When Ba$_{2}$AuBi$_{2}$ in No. 44 is calculated with DFT (PBE), the ρ is 7.67 g/cm3, the formation energy with respect to competing phases is 72 meV/atom, the cohesive energy (E$_{coh}$) is 3.15 eV atom⁻¹ and the total DOS at the Fermi energy is 0.42 per eV per atom.
We ran r2SCAN meta-GGA on PbPdO2 in Imma and found that its ρ is 9.43 g/cm3, its formation energy with respect to competing phases is -15 meV/atom and its cohesive energy (E$_{coh}$) is 4.08 eV atom⁻¹.
When Tl$_{2}$ThCl$_{6}$ in No. 164 is calculated with r2SCAN+rVV10, the ρ is 5.36 g/cm3, the formation energy with respect to competing phases is 61 meV/atom and the cohesive energy (E$_{coh}$) is 4.07 eV atom⁻¹.
When SrZn$_{2}$Ga$_{2}$ in No. 139 is calculated with r2SCAN meta-GGA, the ρ is 5.91 g/cm3, the formation energy with respect to competing phases is -1 meV/atom, the cohesive energy (E$_{coh}$) is 2.50 eV atom⁻¹ and the total DOS at the Fermi energy is 0.31 per eV per atom.
When YSeCl in No. 59 is calculated with r2SCAN+rVV10, the ρ is 3.94 g/cm3, the formation energy with respect to competing phases is 7 meV/atom and the cohesive energy (E$_{coh}$) is 5.20 eV atom⁻¹.
When RbSbCl6 in R-3 is calculated with r2SCAN+rVV10, the ρ is 3.18 g/cm3, the formation energy with respect to competing phases is 14 meV/atom and the cohesive energy (E$_{coh}$) is 2.79 eV atom⁻¹.
When BaCdSbP in P4/nmm is calculated with r2SCAN+rVV10, the ρ is 5.94 g/cm3, the formation energy with respect to competing phases is 35 meV/atom, the cohesive energy (E$_{coh}$) is 3.26 eV atom⁻¹ and the total DOS at the Fermi energy is 0.08 per eV per atom.
When RaIn$_{2}$Ga$_{2}$ in No. 139 is calculated with r2SCAN meta-GGA, the ρ is 7.30 g/cm3, the formation energy with respect to competing phases is 5 meV/atom, the cohesive energy (E$_{coh}$) is 2.83 eV atom⁻¹ and the total DOS at the Fermi energy is 0.18 per eV per atom.
We ran r2SCAN+rVV10 on NaPdPCl$_{6}$ in No. 2 and found that its ρ is 2.52 g/cm3, its formation energy with respect to competing phases is 6 meV/atom and its cohesive energy (E$_{coh}$) is 3.00 eV atom⁻¹.
We ran r2SCAN meta-GGA on Hf7Sn3B8 in P-6m2 and found that its ρ is 11.35 g/cm3, its formation energy with respect to competing phases is 12 meV/atom, its cohesive energy (E$_{coh}$) is 6.61 eV atom⁻¹ and its total DOS at the Fermi energy is 0.16 per eV per atom.
We ran r2SCAN meta-GGA on PbThSe in No. 139 and found that its ρ is 10.37 g/cm3, its formation energy with respect to competing phases is -26 meV/atom, its cohesive energy (E$_{coh}$) is 5.03 eV atom⁻¹ and its total DOS at the Fermi energy is 0.28 per eV per atom.
When V$_{2}$SnC MAX phase in No. 194 is calculated with r2SCAN meta-GGA, the ρ is 7.16 g/cm3, the formation energy with respect to competing phases is 44 meV/atom, the cohesive energy (E$_{coh}$) is 5.44 eV atom⁻¹ and the total DOS at the Fermi energy is 0.57 per eV per atom.
When NaBiSn2Te4 in C2/m is calculated with r2SCAN+rVV10, the ρ is 6.33 g/cm3, the formation energy with respect to competing phases is 8 meV/atom and the cohesive energy (E$_{coh}$) is 3.03 eV atom⁻¹.
We ran r2SCAN meta-GGA on NaIrS$_{2}$ in No. 194 and found that its ρ is 6.36 g/cm3, its formation energy with respect to competing phases is 24 meV/atom and its cohesive energy (E$_{coh}$) is 4.37 eV atom⁻¹.
We ran DFT (PBEsol) on BaNb4O5F in P4/mmm and found that its ρ is 7.03 g/cm3 and its total DOS at the Fermi energy is 0.21 per eV per atom.
When HfTiSi$_{2}$ in No. 38 is calculated with r2SCAN meta-GGA, the ρ is 7.37 g/cm3, the cohesive energy (E$_{coh}$) is 5.89 eV atom⁻¹ and the total DOS at the Fermi energy is 0.268 per eV per atom.
We ran r2SCAN meta-GGA on Ca$_{3}$Pd in No. 62 and found that its ρ is 2.99 g/cm3, its formation energy with respect to competing phases is 0 meV/atom, its cohesive energy (E$_{coh}$) is 3.01 eV atom⁻¹ and its total DOS at the Fermi energy is 0.59 per eV per atom.
When Rb$_{2}$(NO$_{3}$)Cl in No. 160 is calculated with DFT (PBEsol), the ρ is 2.66 g/cm3.
When Ruddlesden-Popper Ba2ZrO4 in I4/mmm is calculated with r2SCAN meta-GGA, the ρ is 6.02 g/cm3, the formation energy with respect to competing phases is -9 meV/atom and the cohesive energy (E$_{coh}$) is 6.40 eV atom⁻¹.
We ran r2SCAN meta-GGA on ScRhH in No. 51 and found that its ρ is 6.87 g/cm3, its formation energy with respect to competing phases is 25 meV/atom, its cohesive energy (E$_{coh}$) is 4.74 eV atom⁻¹ and its total DOS at the Fermi energy is 0.36 per eV per atom.
When rock-salt lanthanum monosulfide in No. 225 is calculated with r2SCAN+rVV10, the ρ is 5.63 g/cm3, the formation energy with respect to competing phases is -146 meV/atom, the cohesive energy (E$_{coh}$) is 6.12 eV atom⁻¹ and the total DOS at the Fermi energy is 0.57 per eV per atom. As measured, it has a density of 5.61 g/cm³ (x-ray) and a cohesive energy of 281.16 kcal/mol.
When Mo$_{3}$Si$_{4}$ in No. 139 is calculated with r2SCAN+rVV10, the ρ is 6.97 g/cm3, the cohesive energy (E$_{coh}$) is 5.54 eV atom⁻¹ and the total DOS at the Fermi energy is 0.623 per eV per atom.
When HfSeS in R3m is calculated with r2SCAN+D4, the ρ is 6.47 g/cm3 and the formation energy with respect to competing phases is 7 meV/atom.
When Na$_{3}$La$_{3}$Sn$_{2}$Se$_{8}$ in No. 160 is calculated with r2SCAN meta-GGA, the ρ is 4.91 g/cm3, the formation energy with respect to competing phases is 6 meV/atom and the cohesive energy (E$_{coh}$) is 4.24 eV atom⁻¹.
We ran r2SCAN meta-GGA on Ca$_{2}$Mg$_{2}$In in No. 139 and found that its ρ is 2.87 g/cm3, its formation energy with respect to competing phases is 50 meV/atom, its cohesive energy (E$_{coh}$) is 2.27 eV atom⁻¹ and its total DOS at the Fermi energy is 0.37 per eV per atom.
When SrMgBi$_{2}$ in No. 129 is calculated with r2SCAN meta-GGA, the ρ is 6.82 g/cm3, the cohesive energy (E$_{coh}$) is 2.74 eV atom⁻¹ and the total DOS at the Fermi energy is 0.236 per eV per atom.
We ran r2SCAN meta-GGA on half-Heusler TiIrAs and found that its ρ is 10.18 g/cm3, its formation energy with respect to competing phases is -85 meV/atom and its cohesive energy (E$_{coh}$) is 5.86 eV atom⁻¹.
When Ac$_{2}$Hg$_{2}$TlGa$_{5}$ in No. 115 is calculated with r2SCAN meta-GGA, the ρ is 9.85 g/cm3, the formation energy with respect to competing phases is 37 meV/atom, the cohesive energy (E$_{coh}$) is 2.89 eV atom⁻¹ and the total DOS at the Fermi energy is 0.14 per eV per atom.
When Zr$_{5}$Rh$_{3}$H in No. 193 is calculated with r2SCAN meta-GGA, the ρ is 8.22 g/cm3, the formation energy with respect to competing phases is 55 meV/atom, the cohesive energy (E$_{coh}$) is 5.87 eV atom⁻¹ and the total DOS at the Fermi energy is 0.72 per eV per atom.
When ruthenium diboride in No. 59 is calculated with r2SCAN meta-GGA, the ρ is 7.58 g/cm3, the formation energy with respect to competing phases is -14 meV/atom, the cohesive energy (E$_{coh}$) is 6.54 eV atom⁻¹ and the total DOS at the Fermi energy is 0.18 per eV per atom. Experimentally, RuB2 (Pmmn) has a density of 7.567 g/cm³ (X-ray).
When Rb$_{2}$CuTaS$_{4}$ in No. 70 is calculated with r2SCAN meta-GGA, the ρ is 3.97 g/cm3, the formation energy with respect to competing phases is 6 meV/atom and the cohesive energy (E$_{coh}$) is 4.42 eV atom⁻¹.
We ran r2SCAN+rVV10 on YSeS in No. 129 and found that its ρ is 5.24 g/cm3, its formation energy with respect to competing phases is 40 meV/atom, its cohesive energy (E$_{coh}$) is 5.30 eV atom⁻¹ and its total DOS at the Fermi energy is 0.14 per eV per atom.